Calculated properties

| Compound | Space group | Method | Lowest optical-branch frequency at the BZ center (negative for an imaginary mode) [cm-1] |
|---|---|---|---|
| scandium gallium nitride (Sc5GaN6) | P-6m2 | DFT-PBEsol | 125.5 |